DFT results

According to r²SCAN, a (10-10)-oriented SrAu2AgZn2 surface (P-3m1) (film 3.9 angstroms in thickness) has a mean distance to the closest neighbouring atom of 2.705 Å, a separation of the film's two opposite outermost atomic planes of 2.477 Å and a smallest interatomic separation of 2.615 Å.
At the r²SCAN level, a (10-10)-oriented Pd3Ni3Ge2Si surface (P-62m) (film 16.1 angstroms in thickness) shows a mean distance to the closest neighbouring atom of 2.365 Å, a separation of the film's two opposite outermost atomic planes of 14.59 Å and a smallest interatomic separation of 2.285 Å.
According to HSE, the (100) surface of KAuSe (Cmcm) (9.7 Å film) has a mean distance to the closest neighbouring atom of 2.720 Å, a separation of the film's two opposite outermost atomic planes of 6.687 Å and a smallest interatomic separation of 2.432 Å.
According to HSE, a (001)-oriented cotunnite-type manganese(II) fluoride surface (Pnma) (film 10.3 angstroms in thickness) (remark: not the ground state) has a mean distance to the closest neighbouring atom of 2.062 Å, a separation of the film's two opposite outermost atomic planes of 10.48 Å and a smallest interatomic separation of 2.060 Å.
According to r²SCAN, a (11-20)-oriented Zr2WVC4 surface (R3m) (film 6.3 angstroms in thickness) has a mean distance to the closest neighbouring atom of 2.063 Å, a separation of the film's two opposite outermost atomic planes of 4.884 Å and a smallest interatomic separation of 1.905 Å.
According to r²SCAN, the (11-20) surface of In2PAs (P-6m2) (9.7 Å film) has a mean distance to the closest neighbouring atom of 2.651 Å, a separation of the film's two opposite outermost atomic planes of 8.637 Å and a smallest interatomic separation of 2.566 Å.
At the r2SCAN+D3(BJ) level, a 2D sheet of arsenic (P-3m1) (thickness 1 layer) shows a mean distance to the closest neighbouring atom of 2.472 Å, a geometric thickness (center to center of the outermost atoms) of 1.371 Å and a lattice parameter a of 3.563 Å.
At the r²SCAN level, a (100)-oriented TiNi4Cu3 surface (I4/mmm) (film 7.3 angstroms in thickness) shows a mean distance to the closest neighbouring atom of 2.425 Å, a separation of the film's two opposite outermost atomic planes of 5.699 Å and a smallest interatomic separation of 2.360 Å.
At the r²SCAN level, a (10-10)-oriented Ca2Zn3Al surface (P63/mmc) (film 4.8 angstroms in thickness) shows a mean distance to the closest neighbouring atom of 2.791 Å, a separation of the film's two opposite outermost atomic planes of 3.602 Å and a smallest interatomic separation of 2.610 Å.
According to r²SCAN, a (010)-oriented Ba2N2At surface (C2/c) (film 4.4 angstroms in thickness) has a mean distance to the closest neighbouring atom of 2.280 Å, a separation of the film's two opposite outermost atomic planes of 2.947 Å and a smallest interatomic separation of 1.300 Å.
At the r²SCAN level, a (10-10)-oriented PdNiGe surface (P-62m) (film 16.1 angstroms in thickness) shows a mean distance to the closest neighbouring atom of 2.398 Å, a separation of the film's two opposite outermost atomic planes of 14.73 Å and a smallest interatomic separation of 2.319 Å.
According to r²SCAN, a (001)-oriented CsF2 surface (I4/mmm) (film 10.7 angstroms in thickness) has a mean distance to the closest neighbouring atom of 2.244 Å, a separation of the film's two opposite outermost atomic planes of 9.021 Å and a smallest interatomic separation of 1.967 Å.